At the DFT-r2SCAN level, Mg8Ir in I4/mmm shows a Drude plasma energy ħΩ_p of 5.27 eV, a root-mean-square Fermi velocity of 7.96 ×10⁵ m/s, a ρ·λ of 14.5 ×10⁻¹⁶ Ω m², a minimum plasma frequency of 5.08 eV, a maximum plasma energy ħω_p of 5.65 eV and a resistivity scaling figure of merit ρλ for the best axis of 13.2 ×10⁻¹⁶ Ω m².
According to DFT-HSE06, Cs₂WI₂Cl₄ in I4/mmm has a highest W on-site moment magnitude within atom-centered spheres of 1.21 μ_B.
At the DFT-r2SCAN level, RbNi₂Se₃ in R-3m shows an E_form of -0.65 eV/atom.
According to DFT-r2SCAN, CaZn₄Si₃ in P4/mmm has a Drude plasma energy ħΩ_p of 3.60 eV, a root-mean-square Fermi velocity of 7.38 ×10⁵ m/s, a ρ·λ of 30.0 ×10⁻¹⁶ Ω m², a minimum plasma frequency of 3.01 eV, a maximum plasma energy ħω_p of 3.86 eV and a resistivity scaling figure of merit ρλ for the best axis of 27.4 ×10⁻¹⁶ Ω m².